| crystal | space group | theory | result |
|---|---|---|---|
| Mn<sub>3</sub>AsO<sub>8</sub> | P6<sub>3</sub>mc | r²SCAN+U | manganese 3d occupation number per atom 4.8; centre of gravity of the occupied Mn 3d states with respect to the Fermi energy -5.20 eV; arsenic 4s occupation number per atom 0.7; centre of gravity of the occupied As 4s states with respect to the Fermi energy -11.19 eV; arsenic 4p occupation number per atom 1.1; centre of gravity of the occupied As 4p states with respect to the Fermi energy -7.27 eV |
| CaPdScO<sub>4</sub> | C2/c | r2SCAN | palladium 4d occupation number per atom 8.2; DOS-weighted average of E − E<sub>VBM</sub> over occupied Pd 4d states -3.24 eV; scandium 3d occupation number per atom 1.2; DOS-weighted average of E − E<sub>VBM</sub> over occupied Sc 3d states -3.53 eV; oxygen 2p occupation number per atom 5.0; DOS-weighted average of E − E<sub>VBM</sub> over occupied O 2p states -3.08 eV |
| CaAu<sub>5</sub> | F-43m | r2SCAN | gold 5d occupation number per atom 9.8; centre of gravity of the occupied Au 5d states with respect to the Fermi energy -4.61 eV |
| TaNbW2B4 | Pmm2 | r2SCAN | tantalum 5d occupation number per atom 4.0; centre of gravity of the occupied Ta 5d states with respect to the Fermi energy -4.09 eV; niobium 4d occupation number per atom 4.2; centre of gravity of the occupied Nb 4d states with respect to the Fermi energy -3.84 eV; tungsten 5d occupation number per atom 4.9; centre of gravity of the occupied W 5d states with respect to the Fermi energy -3.93 eV |